{"formula": "OH/H-terminated Ge(100)-(2×1) (one of each per dimer, all OH on the same side of the dimer row)", "case": "surface O atom (bonded to Ge, and to Ga of the adsorbate; level with the adsorbate-free surface's top heavy atom) beside the adsorbed product of the step O-H* + GaMe3 → O-GaMe2* + CH4, adsorbate coverage of 0.78 per nm²", "xc": "HSE06 ΔSCF on r2SCAN+rVV10 geometries", "remark": "its lab check passed, but had no case like this; the product may have lower forms", "BE(O 1s) relative to E_vac of the surface prior to adsorption (single-line experimental calibration) [eV]": 534.19}
{"formula": "bare monoclinic HfO2(-111)", "case": "surface O atom (bonded to 2 Hf, and to C of the adsorbate; 0.1 Å above the adsorbate-free surface's top heavy atom) beside intact adsorbed CoCp(CO)2, coverage 0.76 per nm²", "xc": "r2SCAN ΔSCF on r2SCAN+rVV10 geometries", "remark": "its lab check passed, but had no case like this", "BE(O 1s) relative to E_vac of the surface prior to adsorption (single-line experimental calibration) [eV]": 536.63, "O 1s core-level shift with respect to the substrate line [eV]": 1.15, "ΔBE_initial(O 1s) vs. substrate peak [eV]": 0.72, "final-state contribution to the O 1s core-level shift relative to the substrate peak [eV]": 0.43}